DFT results

a-InGaZnO4 (low density, 5.53 g/cc), Zn atom (bonded to 4 O; 2.54 Å from the defect) at interstitial H (charge +1; as a hydroxyl; nearest metals Zn at 2.5 Å, Ga at 2.5 Å, Zn at 2.5 Å, Ga at 2.7 Å and Zn at 3.0 Å); HSE06 on r²SCAN geometries (remark: such values missed their lab check; a learned potential made the glass); electric quadrupole interaction constant C_Q(⁶⁷Zn) 24.5 MHz
amorphous In-Ga-Zn-O (In:Ga:Zn = 1:3:2), Zn atom (bonded to 4 O; 3.43 Å from the defect) at an O vacancy holding one H (charge -1; as H on metal; the missing O was bonded to 2 In and 1 Ga; nearest metals In at 1.4 Å, In at 1.8 Å, Ga at 2.3 Å, Zn at 3.4 Å and Zn at 3.4 Å); LAK on r²SCAN geometries (remark: such values missed their lab check; a learned potential made the glass; metals trap two of the electrons, and in HSE06 such forms are almost never as stable as charge +1); electric quadrupole interaction constant C_Q(⁶⁷Zn) 23.2 MHz
amorphous In-Ga-Zn-O (In:Ga:Zn = 1:3:6), Zn atom (bonded to 4 O; 3.36 Å from the defect) at an O vacancy holding two H (charge 0; as two H on metals; the missing O was bonded to 1 Ga and 3 Zn; nearest metals Zn at 2.0 Å, Zn at 2.1 Å, Ga at 2.6 Å, Zn at 2.8 Å and Zn at 3.3 Å); HSE06 on r²SCAN geometries (remark: such values missed their lab check; a learned potential made the glass); electric quadrupole interaction constant C_Q(⁶⁷Zn) -44.7 MHz
amorphous In-Ga-Zn-O (In:Ga:Zn = 1:1:4), Zn atom (bonded to 4 O; 3.60 Å from the defect) at an O vacancy (charge 0; the missing O was bonded to 2 Ga and 1 Zn; nearest metals Ga at 1.4 Å, Ga at 1.6 Å, Zn at 1.7 Å, Ga at 3.1 Å and Ga at 3.5 Å); HSE06 on r²SCAN geometries (remark: such values missed their lab check; a learned potential made the glass); electric quadrupole interaction constant C_Q(⁶⁷Zn) -14.1 MHz
amorphous In-Ga-Zn-O (In:Ga:Zn = 10:1:1), Zn atom (bonded to 4 O at 1.97 to 2.06 Å), pristine, quenched model 2; r2SCAN (remark: such values missed their lab check; a learned potential made the glass); electric quadrupole interaction constant C_Q(⁶⁷Zn) -5.7 MHz; η (EFG) 0.54
a-GaZnO (Ga:Zn = 5:1), Zn atom (bonded to 4 O; 3.59 Å from the defect) at an O vacancy (charge +2; the missing O was bonded to 3 Ga; nearest metals Ga at 2.3 Å, Ga at 2.3 Å, Ga at 2.6 Å, Ga at 2.8 Å and Ga at 3.5 Å); HSE06 on r²SCAN geometries (remark: such values missed their lab check; a learned potential made the glass; the sign means little, as η is near 1); electric quadrupole interaction constant C_Q(⁶⁷Zn) 36.9 MHz
a-GaZnO (Ga:Zn = 1:5), Zn atom (bonded to 4 O at 1.90 to 2.01 Å) (the higher in coupling of 2 such), pristine, quenched model 2; HSE06 on r²SCAN geometries (remark: such values missed their lab check; a learned potential made the glass); electric quadrupole interaction constant C_Q(⁶⁷Zn) -13.1 MHz
amorphous In-Ga-Zn oxide (In:Ga:Zn = 4:2:3), Zn atom (bonded to 4 O at 1.94 to 2.06 Å), defect-free, quenched sample 6; r²SCAN with semicore states (remark: such values missed their lab check; a learned potential made the glass); electric quadrupole interaction constant C_Q(⁶⁷Zn) -21.3 MHz
amorphous In-Zn oxide (In:Zn = 1:2), Zn atom (bonded to 4 O; 2.45 Å from the defect) at interstitial H (charge +1; as a hydroxyl; nearest metals Zn at 2.4 Å, Zn at 2.6 Å, Zn at 2.6 Å, In at 2.7 Å and Zn at 2.8 Å); r2SCAN (remark: such values missed their lab check; a learned potential made the glass; the sign means little, as η is near 1); electric quadrupole interaction constant C_Q(⁶⁷Zn) -21.3 MHz; η (EFG) 0.91
a-InZnO (In:Zn = 1:3), Zn atom (bonded to 4 O at 1.92 to 2.10 Å), pristine, quenched model 1; LAK on r²SCAN geometries (remark: such values missed their lab check; a learned potential made the glass); electric quadrupole interaction constant C_Q(⁶⁷Zn) 36.4 MHz
amorphous In-Ga-Zn-O (In:Ga:Zn = 3:1:2), Zn atom (bonded to 4 O; to 5 O without the defect; 3.76 Å from the defect) at an O vacancy (charge 0; the missing O was bonded to 2 In, 1 Ga and 1 Zn; nearest metals Ga at 1.5 Å, In at 1.9 Å, Zn at 2.0 Å, In at 2.6 Å and Ga at 3.0 Å); r2SCAN (remark: such values missed their lab check; a learned potential made the glass); electric quadrupole interaction constant C_Q(⁶⁷Zn) 26.9 MHz; η (EFG) 0.09
a-InZnO (In:Zn = 1:1), Zn atom (bonded to 4 O; 2.89 Å from the defect) at an O vacancy holding one H (charge -1; as H on metal; the missing O was bonded to 1 In and 3 Zn; nearest metals Zn at 1.8 Å, Zn at 2.1 Å, In at 2.2 Å, Zn at 2.4 Å and Zn at 3.3 Å); LAK on r²SCAN geometries (remark: such values missed their lab check; a learned potential made the glass; it may ionize in a larger cell; metals trap two of the electrons, and in HSE06 such forms are almost never as stable as charge +1); electric quadrupole interaction constant C_Q(⁶⁷Zn) 26.9 MHz